r2SCAN+rVV10 gives Pm-3m BaZrO3(110) on I-42d CdSnAs2(100), fit 3 a work of separation of 0.636 J/m², a shortest distance across of 2.10 Å and an interface dipole of -0.938 eV.

r2SCAN+rVV10 gives R3̄m Sb(0001) on a Pm3̄m ScRh₃(100) substrate, fit 4 a work of separation of 2.77 J/m², a shortest distance across of 2.49 Å and a contact potential of -0.476 eV.

a learned potential, on a structure that it relaxed and DFT didn't gives YFe₂Si₂ (I4/mmm) (partner: MgO(001), face: (0 0 1)) a work of adhesion to MgO(001) by a learned potential, on a structure that it relaxed and DFT didn't of 0.58 J/m² and a wetting ratio with MgO(001) by a learned potential, on a structure that it relaxed and DFT didn't of 0.14.

r2SCAN predicts that BaSr7Ti8O24 (Pm-3m) has a volume of 12.0 Å³ per atom.

r2SCAN+rVV10 gives Pa3̄ FeS₂(100) on a P4̄2₁m BaSe₃(001) substrate a work of separation of 0.768 J/m², a shortest distance across of 2.35 Å and an interface dipole of 0.0848 eV.

r2SCAN predicts that a (100) slab of TiW₇ (P4/mmm) has a surface energy of 3.38 J/m².

r2SCAN+rVV10 gives Fm3̄m RbCl(100) on a C2/c SrGa₄O₇(001) substrate, fit 2 a work of separation of 0.403 J/m², a shortest distance across of 2.31 Å and an interface dipole of -1.35 eV.

HSE06 predicts that chalcopyrite MgSiAs2 (I-42d) has a density-of-states mass of the holes in HSE06 of 0.36 mₑ, a complexity factor of the holes in HSE06 of 0.9, a hole mass in HSE06, in the lightest direction of 0.25 mₑ, a hole mass in HSE06, in the heaviest direction of 0.53 mₑ, a least vertical distance from the holes' band to the next, near its edge, in HSE06 of 0.20 eV and an assured complexity factor of the holes in HSE06 of 0.9.

r2SCAN+rVV10 predicts that Sc₄GaTe₃ (Pm3̄m) has a shear modulus of 37 GPa and a Young's modulus of 95 GPa.

r2SCAN+rVV10 gives P4/mmm TiAl(001) on an Ia3̄ Lu₂O₃(100) substrate (remark: this method failed a lab check: work of separation) a work of separation of 1.99 J/m².

r2SCAN+rVV10 predicts that R-3m KYS2(10-14) on P63/mmc WSe2(0001) has a work of separation of 0.320 J/m², a shortest distance across of 3.47 Å and an interface dipole of -0.137 eV.

r2SCAN+rVV10 with HSE06 band edges gives a P6₃/mmc CaIn₂P₂(0001)/I4/mmm Li₂CN₂(101) heterostructure a valence offset (film less substrate) of 2.78 eV and a conduction offset (film less substrate) of -1.00 eV.